DFT results

We ran r²SCAN on CoZrGe₃ (Cmmm, No. 65) and found that its free-carrier plasma energy without interband screening is 3.55 eV, its minimum principal-axis bare plasma energy ħω_p,min is 2.17 eV, its lowest plasmon energy is 18.22 eV, its absorptance averaged over the solar spectrum in the opaque limit is 47 %, its visible light transmittance of a 10 nm film is 20 % and its spectral width of the hyperbolic regime is 0.00 eV.

When Ti₂Y₂LiO₅S₂ (Immm, No. 71) is calculated with r²SCAN, the free-carrier plasma energy without interband screening is 1.95 eV, the minimum principal-axis bare plasma energy ħω_p,min is 0.27 eV, the lowest plasmon energy is 1.19 eV, the interband transition threshold is 2.99 eV, the width of the transparent region above the plasmon frequency is 1.80 eV and the absorptance averaged over the solar spectrum in the opaque limit is 79 %.